Q: What does r²SCAN+SOC give for a Cl-for-P substitution in tantalum cobalt phosphide TaCo2P2 (P-3m1, #164) (site fraction 1/12) (remark: doubtful: it includes the strain energy of another functional's geometry)?
A: The substitution energy is 3.4 eV.